Computed values

We ran r2SCAN+rVV10 on the etch step (*C)2(*CF)CF + HF(g) → (*C)(*CF)CF2 + *CH (HF breaking the C-C back bond) on diamond(100)(2×1) with a single F on every dimer atom (supercell cross-section 1.01 nm²) and found that its d(C–F) of the new bond in the product is 1.33 angstrom and its d(C–H) of the new bond in the product is 1.05 angstrom.